compound & symmetry & method & calculated band-gap energy [eV] \\
\hline
MoSi$_{62}$N & No. 160 & HSE06 & 0.77 \\
MoO2 & Pnma & r²SCAN & 0.00 \\